Calculations on the PbFe2SnO6 (010) surface [Pmn21, #31] (11.0 Å thick film) with r²SCAN (remark: not the ground state) yield an average DOS within approximately ±0.2 eV of the Fermi level of 0.248 states/eV per atom, an electron spin polarization in an energy window around E_F of -48.13 % and a largest local spin magnetic moment μ_spin of 4.104 μ_B. With r²SCAN, we obtain for SnPb5S3Te2Se [Cm, #8] an average nearest-neighbor distance around Te (CN = 6) of 3.214 Å and an average nearest-neighbor distance around Se (CN = 6) of 3.048 Å. With r²SCAN, we obtain for the AgCoF4 (010) surface [Cmmm, #65] (14.5 Å thick film) (remark: not the ground state) an E_vac − E_CBM of 6.89 eV. Calculations on SrRuRhP2 [I-4m2, #119] with HSE06 yield an average DOS within approximately ±0.2 eV of the Fermi level of 0.251 states/eV per atom. Calculations on ordered Ti3Fe2Al0.5In0.5 [I4/mmm, #139] with SevenNet-0 (machine-learned potential) yield a mean atomic volume of 14.9 Å^3/atom. With PBEsol, we obtain for Y3Al3In2N8 [P2/m, #10] an arithmetic mean of the Voigt and Reuss shear moduli of 70.29 GPa, a VRH-averaged elastic modulus E of 185.2 GPa, a Voigt-Reuss-Hill Poisson ratio ν_VRH of 0.318, a v_L (polycrystal) of 6.658 km s⁻¹, an isotropic aggregate V_S of 3.441 km s⁻¹ and a Debye characteristic temperature from elastic data of 500.2 K. Calculations on the InSnBi (11-20) surface [P3m1, #156] (8.5 Å thick film) with HSE06 yield a calculated electronic band gap of 0.00 eV. Calculations on a 2D sheet of TaSn2Se6 [C2/m, #12] (1 ML) with LDA yield an E_vac − E_F of 5.43 eV. With HSE06, we obtain for a neutral missing As atom (VAs) in BaMgAsH [P4/nmm, #129] (pure-element reservoirs, 32-atom supercell) (remark: doubtful: it includes the strain energy of another functional's geometry) a ΔE_f of 3.97 eV. With BEEF-vdW, we obtain for Cu7PtAu [Imm2] (remark: doubtful: it includes the strain energy of another functional's geometry) an excess enthalpy over a mechanical mixture of Immm Pt8Au and Immm Cu8Au of -63.60 meV atom⁻¹. With PBEsol, we obtain for KNaNb2O6 [P4/mmm] an excess enthalpy over a mechanical mixture of Pm-3m KNbO3 and Pm-3m NaNbO3 of 0.976 meV atom⁻¹. Calculations on ScZrGe [P4/nmm, #129] with r²SCAN yield a ΔH_f of -0.77 eV per atom. With HSE06, we obtain for Ag2Zn2InGaS6 [P1] a median ħω of optical transitions of 6.968 eV. With PBEsol, we obtain for Co8Si [I4/mmm, #139] a minimum optical phonon frequency ω_min at the Γ point (imaginary modes negative) of 166.9 cm⁻¹. Calculations on Se on the P site (SeP) (site 1 of 2) in ordered InP0.5As0.25Sb0.25 [I-4, #82] (sublattice concentration 1/10) with r²SCAN (remark: doubtful) yield a substitutional energy of -0.16 eV. With r²SCAN, we obtain for Ba2YS3 [P-3m1, #164] a ΔH_f of -2.36 eV per atom. With PET-MAD-S 1.6 (machine-learned potential), we obtain for LiBaInCl6 [P312, #149] a mean atomic volume of 27.9 Å^3/atom. Calculations on corundum-type In2O3 [R-3c, #167] with TM yield an absorption edge at α = 10 μm⁻¹ of 2.897 eV, a reflectivity R(λ = 589 nm) of 16.74 %, a n(589 nm) of 2.361, a k (589 nm) of 0.218, a n(193 nm) of 2.118 and a k (193 nm) of 0.963. In the lab, In2O3 (Ia-3) shows a refractive index of 2.1. With r²SCAN, we obtain for the WCo5Pt6 (010) surface [Cmmm, #65] (17.0 Å thick film) a magnetic moment of 0.86 Bohr magnetons per atom. With PET-OMat-S (machine-learned potential), we obtain for the Pd2NiGe4 (11-20) surface [R-3m, #166] (9.6 Å thick film) a γ_surf of 0.80 J m-2. Calculations on W on the Mo site (WMo) in Nb2MoCu [P4/mmm, #123] (sublattice concentration 1/8) with r2SCAN+SOC (remark: doubtful: it includes the strain energy of another functional's geometry) yield a substitutional energy of 0.28 eV. With HISS+SOC, we obtain for Nb3Rh [Fm-3m, #225] a calculated electronic band gap of 0.00 eV. Experimentally, Nb3Rh (A15, Pm-3n) has a band gap of 0 eV (a metal, no gap). With optPBE-vdW, we obtain for a 2D sheet of HoSI [Pmmn, #59] (1 ML) (remark: doubtful: the cells may be in different spin or electronic states, so their differences needn't come from the stated change) a cleavage energy of 0.11 J m-2. Calculations on Sr4AsP3F4 [Cm, #8] with optB88-vdW yield an average DOS within approximately ±0.4 eV of the Fermi level of 0.159 states/eV per atom.